First-principles data

crystal & case & functional & remark & ionisation energy [eV] \\
\hline
SnSe & sheet, +2% biaxial strain in its plane & WC & - & 4.60 \\
CdInAlO4 & nanosheet & TPSS & doubtful & 4.81 \\
SnSSe & nanosheet, +1.2% in-plane biaxial strain & rev-vdW-DF2 & doubtful & 6.32 \\
Ti2MoS4Se2 & sheet & r²SCAN & doubtful & 6.25 \\